Calculated properties

* Hf5S8Se2, sheet: TASK VBM depth below vacuum 6.60 eV
* Sc4HfN5 (space group No. 71): PBEsol lowest zone-center optical phonon frequency (negative if imaginary) 135.5 cm-1